Computed values

## Co6Y12Sb (Im-3)
r2SCAN results
4d-projected electron count per Y site in the occupied bands: 2.1
occupied Y 4d band center relative to the Fermi level: -1.55 eV
3d-projected electron count per Co site in the occupied bands: 7.9
occupied Co 3d band center relative to the Fermi level: -1.80 eV
5s-projected electron count per Sb site in the occupied bands: 1.6
occupied Sb 5s band center relative to the Fermi level: -9.81 eV

## EuCsBrCl2 (P4/mbm)
r²SCAN+rVV10 results
mean net atomic charge of Cs from Bader analysis: 0.87 e
mean net atomic charge of Eu from Bader analysis: 1.56 e
mean net atomic charge of Br from Bader analysis: -0.80 e
mean net atomic charge of Cl from Bader analysis: -0.82 e